Task: estimate the mBJ result for LiFeZrSnO6 [R3] (remark: not the ground state).
Answer: total magnetic moment per atom 0.50 μB per atom

Q: What does DD-RSH-CAM give for BaAg2HfSe3S [P1]?
A: The calculated minimum vertical band gap is 2.580 eV.

Q: What does r2SCAN give for the aluminum platinum silicide AlPt2Si2 [C2/m]?
A: The V/N is 16.1 A^3/atom.

Q: What does mBEEF give for the copper chromium scandium oxide Cu2CrScO4 [P2/m] (same cell size and shape as Cu2CrGaO4)?
A: The largest atomic spin magnetic moment is 2.882 μ_B.